Q: What does PET-OMAD-S (machine-learned potential) give for Hf6S6Te5Se in P31m (remark: doubtful: it includes the strain energy of another functional's geometry)?
A: The energy of mixing from HfSSe and HfSTe in the P-3m1 structure is -0.056 meV/atom.